At the r²SCAN level, an ordered substitutional alloy with S occupying 1/16 of the Ru sites in elemental ruthenium (#194) (neutral Ru15S cell of symmetry Pm, in tension along [0001], other stresses relaxed) (remark: the cell distorts with no load, and only one orientation of that was followed) shows an interatomic distance of the most elongated Ru-S neighbor pair at 0% strain in tension of 2.728 angstrom, an interatomic distance of the most elongated Ru-S neighbor pair at 1% strain in tension of 2.778 angstrom, an interatomic distance of the most elongated Ru-S neighbor pair at 2.5% strain in tension of 2.843 angstrom, an interatomic distance of the most elongated Ru-S neighbor pair at 5% strain in tension of 2.948 angstrom, an interatomic distance of the most elongated Ru-S neighbor pair at 7.5% strain in tension of 3.047 angstrom and an interatomic distance of the most elongated Ru-S neighbor pair at 8.8% strain in tension of 3.099 angstrom.